With PBEsol, we obtain for NbCu2 (Immm) a density of 9.028 g/cm^3, an average distance from each atom to its closest neighbor of 2.601 Å, a length of lattice vector a of 2.607 Å, a lattice parameter b of 3.940 Å, a lattice parameter c of 7.878 Å and an average of the 12 shortest interatomic distances from the Cu site of 2.672 Å.

Calculations on trigonal ZrMo2Te6 (P-31m) with rVV10 yield a density of 6.939 g/cm^3, an average distance from each atom to its closest neighbor of 2.816 Å, a length of lattice vector a of 6.438 Å, a lattice parameter c of 6.991 Å and an average of the 6 shortest interatomic distances from the Mo site of 2.808 Å.

With r²SCAN, we obtain for Ba2HfPdO6 (Fm-3m) a density of 7.990 g/cm^3, an average distance from each atom to its closest neighbor of 2.196 Å, a length of lattice vector a of 8.168 Å and an average of the 6 shortest interatomic distances from the Hf site of 2.068 Å.

With HSE06, we obtain for Mg4GeSe5 (I4/m) a density of 4.489 g/cm^3, a length of lattice vector a of 8.702 Å, a lattice parameter c of 5.518 Å and an average of the 6 shortest interatomic distances from the Mg site of 2.747 Å.

With HSE06, we obtain for monoclinic CdZn5STe2Se3 (Cm) a density of 5.256 g/cm^3, an average distance from each atom to its closest neighbor of 2.483 Å, a length of lattice vector a of 15.45 Å, a lattice parameter b of 4.153 Å, a lattice parameter c of 9.850 Å and a cell angle beta (conventional cell) of 105.6 deg.

With PBEsol, we obtain for orthorhombic VMoSiGe (Pmm2) a density of 7.204 g/cm^3, an average distance from each atom to its closest neighbor of 2.522 Å, a length of lattice vector a of 2.946 Å, a lattice parameter b of 7.539 Å, a lattice parameter c of 5.139 Å and an average of the 12 shortest interatomic distances from the V site of 2.739 Å.

Measurements on BiTaO4 (phase not stated) find a density of 9.149 g/cm³ (from XRD lattice parameters). Calculations on BiTaO4 (I41/amd) with HSE06 yield a density of 7.990 g/cm^3, an average distance from each atom to its closest neighbor of 1.934 Å, a length of lattice vector a of 7.451 Å, a lattice parameter c of 6.796 Å and an average of the 4 shortest interatomic distances from the Ta site of 1.847 Å.

With r²SCAN, we obtain for In4PSb3 (R3m) a density of 5.420 g/cm^3, an average distance from each atom to its closest neighbor of 2.729 Å, a length of lattice vector a of 4.523 Å, a lattice parameter c of 44.38 Å and an average of the 4 shortest interatomic distances from the In site of 2.773 Å.

With PBEsol, we obtain for rhombohedral ordered Al1.5Ga0.5S1.5Se1.5 (R3) a density of 4.253 g/cm^3, an average distance from each atom to its closest neighbor of 2.446 Å, a length of lattice vector a of 6.230 Å, a lattice parameter c of 16.86 Å and an average of the 6 shortest interatomic distances from the Al site of 2.477 Å.

With r²SCAN, we obtain for Au2Cu2TiS4 (I-42m) a density of 6.621 g/cm^3, an average distance from each atom to its closest neighbor of 2.354 Å, a length of lattice vector a of 5.504 Å, a lattice parameter c of 11.54 Å and an average of the 4 shortest interatomic distances from the Au site of 2.545 Å.

Calculations on monoclinic PbSH2 (Cm) with rVV10 yield a density of 4.794 g/cm^3, an average distance from each atom to its closest neighbor of 1.751 Å, a length of lattice vector a of 7.079 Å, a lattice parameter b of 4.048 Å, a cell angle beta (conventional cell) of 112.2 deg and an average of the 3 shortest interatomic distances from the Pb site of 2.750 Å.

With r²SCAN, we obtain for rhombohedral Mg4TeO7 (R3) a density of 3.817 g/cm^3, an average distance from each atom to its closest neighbor of 1.751 Å, a length of lattice vector a of 7.515 Å, a lattice parameter c of 8.987 Å, a mean nearest-neighbour distance of O of 1.584 Å and a mean nearest-neighbour distance of Te of 2.017 Å.

With PBEsol, we obtain for rhombohedral ZnGa (R-3m) a density of 7.068 g/cm^3, an average distance from each atom to its closest neighbor of 2.657 Å, a length of lattice vector a of 3.025 Å, a lattice parameter c of 12.01 Å and an average of the 12 shortest interatomic distances from the Zn site of 2.841 Å.

Calculations on Ti3TaSe6Te2 (P2/m) with r2SCAN+rVV10 yield a density of 6.228 g/cm^3, an average distance from each atom to its closest neighbor of 2.594 Å, a length of lattice vector a of 6.203 Å, a lattice parameter b of 3.575 Å, a lattice parameter c of 12.67 Å and a cell angle beta (conventional cell) of 90.02 deg.

Calculations on tetragonal Rb2BaPtO4 (I-4m2) with r²SCAN yield a density of 6.332 g/cm^3, an average distance from each atom to its closest neighbor of 2.263 Å, a length of lattice vector a of 6.463 Å, a lattice parameter c of 7.124 Å and an average distance from the Rb site to its first coordination shell of 2.828 Å.

Calculations on Mo2Si3C5 (R3m) with r²SCAN yield a density of 4.950 g/cm^3, an average distance from each atom to its closest neighbor of 1.924 Å, a length of lattice vector a of 3.108 Å, a lattice parameter c of 40.44 Å and an average of the 4 shortest interatomic distances from the Mo site of 2.029 Å.

With r²SCAN, we obtain for trigonal Mg6Ir2Au (P-3m1) a density of 7.935 g/cm^3, an average distance from each atom to its closest neighbor of 2.676 Å, a length of lattice vector a of 4.549 Å, a lattice parameter c of 8.493 Å and an average of the 8 shortest interatomic distances from the Au site of 2.713 Å.

Calculations on tetragonal CaTl2SnSe4 (I-42m) with HSE06 yield a density of 6.132 g/cm^3, an average distance from each atom to its closest neighbor of 2.797 Å, a length of lattice vector a of 8.112 Å, a lattice parameter c of 7.270 Å and an average of the 4 shortest interatomic distances from the Sn site of 2.547 Å.

With r²SCAN, we obtain for cubic TiNi2Pb (Fm-3m) a density of 10.57 g/cm^3, an average distance from each atom to its closest neighbor of 2.669 Å, a length of lattice vector a of 6.163 Å and an average of the 8 shortest interatomic distances from the Pb site of 2.669 Å.

Calculations on TaV2Mo5 (I4/mmm) with r²SCAN yield a density of 10.38 g/cm^3, an average distance from each atom to its closest neighbor of 2.686 Å, a length of lattice vector a of 4.422 Å, a lattice parameter c of 12.47 Å and an average of the 8 shortest interatomic distances from the V site of 2.679 Å.

With PBEsol, we obtain for monoclinic V4Mo2N3 (C2) a density of 7.477 g/cm^3, an average distance from each atom to its closest neighbor of 1.985 Å, a length of lattice vector a of 4.948 Å, a lattice parameter b of 8.555 Å, a lattice parameter c of 4.594 Å and a cell angle beta (conventional cell) of 91.22 deg.

Calculations on TiNb2 (P63/mmc) with r²SCAN yield a density of 7.252 g/cm^3, an average distance from each atom to its closest neighbor of 2.677 Å, a length of lattice vector a of 4.805 Å, a lattice parameter c of 5.353 Å, an average distance from Ti to its 11 nearest neighbors of 2.923 Å and an average distance from Nb to its 11 nearest neighbors of 2.965 Å.

With r²SCAN, we obtain for Y2PtAl3 (R-3m) a density of 6.513 g/cm^3, an average distance from each atom to its closest neighbor of 2.868 Å, a length of lattice vector a of 5.512 Å, a lattice parameter c of 13.19 Å and an average of the 16 shortest interatomic distances from the Y site of 3.243 Å.

Calculations on tetragonal ordered Cd0.6Zn0.4Te (I-4m2) with r²SCAN yield a density of 5.655 g/cm^3, an average distance from each atom to its closest neighbor of 2.735 Å, a length of lattice vector a of 4.500 Å, a lattice parameter c of 32.08 Å and an average of the 4 shortest interatomic distances from the Cd site of 2.824 Å.

Calculations on Li12BiSb3 (Pm-3m) with r²SCAN yield a density of 3.843 g/cm^3, an average distance from each atom to its closest neighbor of 2.834 Å, a length of lattice vector a of 6.574 Å, an average distance from Sb to its 8 nearest neighbors of 2.838 Å and an average distance from Bi to its 8 nearest neighbors of 2.873 Å.

Calculations on orthorhombic VW3N4 (Amm2) with PBEsol yield a density of 14.15 g/cm^3, an average distance from each atom to its closest neighbor of 2.132 Å, a length of lattice vector a of 2.825 Å, a lattice parameter b of 5.604 Å, a lattice parameter c of 9.765 Å and an average of the 6 shortest interatomic distances from the V site of 2.130 Å.

Calculations on orthorhombic VZn5 (Cmmm) with r²SCAN yield a density of 7.596 g/cm^3, an average distance from each atom to its closest neighbor of 2.598 Å, a length of lattice vector a of 3.824 Å, a lattice parameter b of 11.08 Å, a lattice parameter c of 3.898 Å and an average of the 12 shortest interatomic distances from the V site of 2.687 Å.

With r²SCAN, we obtain for LiNi2Ge (Immm) a density of 7.382 g/cm^3, an average distance from each atom to its closest neighbor of 2.431 Å and an average distance from Ni to its 8 nearest neighbors of 2.432 Å.

With r²SCAN, we obtain for CdHfSb (P4/nmm) a density of 9.740 g/cm^3, an average distance from each atom to its closest neighbor of 2.930 Å, a length of lattice vector a of 4.448 Å, a lattice parameter c of 7.113 Å and an average of the 9 shortest interatomic distances from the Cd site of 3.107 Å.

With rVV10, we obtain for hexagonal TiSTe (P63mc) a density of 4.779 g/cm^3, an average distance from each atom to its closest neighbor of 2.560 Å, a length of lattice vector a of 3.622 Å, a lattice parameter c of 12.70 Å and an average of the 6 shortest interatomic distances from the Ti site of 2.628 Å.

With r²SCAN, we obtain for rhombohedral NaPbSeCl (R3m) a density of 5.239 g/cm^3, an average distance from each atom to its closest neighbor of 2.855 Å, a length of lattice vector a of 4.207 Å, a lattice parameter c of 21.38 Å and an average of the 6 shortest interatomic distances from the Pb site of 3.094 Å.

Calculations on cubic Sc3CuO (Pm-3m) with r²SCAN yield a density of 4.411 g/cm^3, an average distance from each atom to its closest neighbor of 2.340 Å, a length of lattice vector a of 4.322 Å and an average of the 12 shortest interatomic distances from the Cu site of 3.056 Å.